Simulation summary

compound, space group, system, functional, result
wurtzite AlN, P63mc, "Be on Al's site next to Li on Al's site, charge -1, spin 1, about C1 symmetry, nucleus: Be with 4 N at 1.78 to 1.84 Å, part of the defect, 1.78 Å from the atom with the most spin", HSE06, isotropic ⁹Be hyperfine coupling a 2.10 MHz; axial ⁹Be hyperfine coupling b (A∥ = a + 2b) -0.53 MHz; quadrupole coupling eQVzz/h of ⁹Be 0.23 MHz; net spin on the atom (in its Voronoi cell) -0.006 electrons; net s spin on the atom (in its PAW sphere) -0.003 electrons; net p spin on the atom (in its PAW sphere) -0.006 electrons
wurtzite GaN, -, "gallium vacancy next to substitutional beryllium on the gallium site (V_Ga–Be_Ga), charge -1, spin 3/2, about C1 symmetry, nucleus: Be with 4 N at 1.76 to 1.82 Å, part of the defect, 1.76 Å from the atom with the most spin", r2SCAN on HSE06 geometries, isotropic ⁹Be hyperfine coupling a 1.71 MHz; axial ⁹Be hyperfine coupling b (A∥ = a + 2b) -0.37 MHz; quadrupole coupling eQVzz/h of ⁹Be -0.15 MHz; net spin on the atom (in its Voronoi cell) -0.006 electrons